DFT results

* Ti2ZnN (space group Cmcm): r2SCAN volume 13 Å³/atom
* TlCuCd2S4 (space group Pmn21): r2SCAN electronic permittivity by r2SCAN 11.16